DFT results

We ran DFT-r2SCAN on In$_3$KCs (I4/mmm) (remark: doubtful: it includes the strain energy of another functional's geometry) and found that its energy relative to the composition-weighted average of Cs$_2$In$_3$ and K$_2$In$_3$ in their I4/mmm forms is 12.93 meV atom⁻¹.